{"compound": "Y2PtGa", "space_group": "P4/mmm", "method": "r²SCAN", "Bader partial charge averaged over Y sites [e]": 1.64, "Bader partial charge averaged over Pt sites [e]": -1.95, "Bader partial charge averaged over Ga sites [e]": -1.32}
{"compound": "CoTeSe2", "space_group": "P21/m", "method": "r2SCAN+rVV10", "Bader partial charge averaged over Co sites [e]": 0.54, "Bader partial charge averaged over Te sites [e]": 0.13, "Bader partial charge averaged over Se sites [e]": -0.34}
{"compound": "TaNb4Sb4", "space_group": "I4/m", "method": "r²SCAN", "Bader partial charge averaged over Ta sites [e]": 0.33, "Bader partial charge averaged over Nb sites [e]": 0.70, "Bader partial charge averaged over Sb sites [e]": -0.78}
{"compound": "quadruple perovskite GdCu3Fe4O12", "method": "r2SCAN+U", "Bader partial charge averaged over Gd sites [e]": 2.18, "Bader partial charge averaged over Cu sites [e]": 1.28, "Bader partial charge averaged over Fe sites [e]": 1.93, "Bader partial charge averaged over O sites [e]": -1.14}
{"compound": "La4Pt2Bi", "space_group": "Cmcm", "method": "r²SCAN", "Bader partial charge averaged over La sites [e]": 1.38, "Bader partial charge averaged over Pt sites [e]": -1.92, "Bader partial charge averaged over Bi sites [e]": -1.67}
{"compound": "YRu3B2", "space_group": "P6/mmm", "method": "r²SCAN", "Bader partial charge averaged over Y sites [e]": 1.68, "Bader partial charge averaged over Ru sites [e]": -0.36, "Bader partial charge averaged over B sites [e]": -0.30}
{"compound": "La3CuO6", "space_group": "P2/m", "method": "r²SCAN", "Bader partial charge averaged over La sites [e]": 2.12, "Bader partial charge averaged over Cu sites [e]": 1.22, "Bader partial charge averaged over O sites [e]": -1.26}
{"compound": "ZrIrBi", "space_group": "F-43m", "method": "r²SCAN", "Bader partial charge averaged over Zr sites [e]": 1.68, "Bader partial charge averaged over Ir sites [e]": -1.67, "Bader partial charge averaged over Bi sites [e]": -0.01}
{"compound": "LiYSiO4", "space_group": "P21/c", "method": "r²SCAN", "Bader partial charge averaged over Li sites [e]": 0.90, "Bader partial charge averaged over Y sites [e]": 2.29, "Bader partial charge averaged over Si sites [e]": 3.30, "Bader partial charge averaged over O sites [e]": -1.62}
{"compound": "Ti5MnIr6", "space_group": "Immm", "method": "r²SCAN", "Bader partial charge averaged over Ti sites [e]": 1.57, "Bader partial charge averaged over Mn sites [e]": 0.75, "Bader partial charge averaged over Ir sites [e]": -1.44}
{"compound": "BaTi2F10", "space_group": "C2/c", "method": "r²SCAN", "Bader partial charge averaged over Ba sites [e]": 1.80, "Bader partial charge averaged over Ti sites [e]": 2.54, "Bader partial charge averaged over F sites [e]": -0.69}
{"compound": "NbTcO4", "space_group": "I41md", "method": "r²SCAN", "Bader partial charge averaged over Nb sites [e]": 2.69, "Bader partial charge averaged over Tc sites [e]": 1.92, "Bader partial charge averaged over O sites [e]": -1.15}
{"compound": "In4SnS8", "space_group": "R3m", "method": "r²SCAN", "Bader partial charge averaged over In sites [e]": 1.43, "Bader partial charge averaged over Sn sites [e]": 1.69, "Bader partial charge averaged over S sites [e]": -0.93}
{"compound": "YCd2", "space_group": "P6/mmm", "method": "r²SCAN", "Bader partial charge averaged over Y sites [e]": 1.55, "Bader partial charge averaged over Cd sites [e]": -0.77}
{"compound": "La6Zr8F47", "space_group": "C2", "method": "r²SCAN", "Bader partial charge averaged over La sites [e]": 2.40, "Bader partial charge averaged over Zr sites [e]": 2.71, "Bader partial charge averaged over F sites [e]": -0.77}
{"compound": "CaRu2Ge2", "space_group": "Fddd", "method": "r²SCAN", "Bader partial charge averaged over Ca sites [e]": 1.48, "Bader partial charge averaged over Ru sites [e]": -0.69, "Bader partial charge averaged over Ge sites [e]": -0.05}
{"compound": "Li2ErTmS4", "space_group": "P2/m", "method": "r²SCAN", "Bader partial charge averaged over Li sites [e]": 0.91, "Bader partial charge averaged over Er sites [e]": 1.96, "Bader partial charge averaged over Tm sites [e]": 1.97, "Bader partial charge averaged over S sites [e]": -1.44}
{"compound": "Nb4MnPt5", "space_group": "P4/mmm", "method": "r²SCAN", "Bader partial charge averaged over Nb sites [e]": 1.14, "Bader partial charge averaged over Mn sites [e]": 0.89, "Bader partial charge averaged over Pt sites [e]": -1.09}
{"compound": "C15H14FeO4", "space_group": "Cc", "method": "r2SCAN+rVV10", "Bader partial charge averaged over Fe sites [e]": 0.84, "Bader partial charge averaged over H sites [e]": 0.08, "Bader partial charge averaged over C sites [e]": 0.19, "Bader partial charge averaged over O sites [e]": -1.19}
{"compound": "AgCu2CoF8", "space_group": "C2", "method": "r2SCAN+U+rVV10", "Bader partial charge averaged over Ag sites [e]": 1.28, "Bader partial charge averaged over Cu sites [e]": 1.46, "Bader partial charge averaged over Co sites [e]": 1.57, "Bader partial charge averaged over F sites [e]": -0.72}
{"compound": "K4PaTa3O12", "space_group": "Im-3m", "method": "r²SCAN", "Bader partial charge averaged over K sites [e]": 0.84, "Bader partial charge averaged over Pa sites [e]": 2.99, "Bader partial charge averaged over Ta sites [e]": 3.03, "Bader partial charge averaged over O sites [e]": -1.29}
{"compound": "CsYVBr6", "space_group": "P312", "method": "r2SCAN+U+rVV10", "Bader partial charge averaged over Cs sites [e]": 0.88, "Bader partial charge averaged over Y sites [e]": 2.10, "Bader partial charge averaged over V sites [e]": 1.36, "Bader partial charge averaged over Br sites [e]": -0.72}
{"compound": "Mg3AuZn", "space_group": "Imma", "method": "r²SCAN", "Bader partial charge averaged over Mg sites [e]": 1.48, "Bader partial charge averaged over Au sites [e]": -2.59, "Bader partial charge averaged over Zn sites [e]": -1.84}
{"compound": "YCoAl4", "space_group": "Cmcm", "method": "r²SCAN", "Bader partial charge averaged over Y sites [e]": 1.53, "Bader partial charge averaged over Co sites [e]": -3.94, "Bader partial charge averaged over Al sites [e]": 0.60}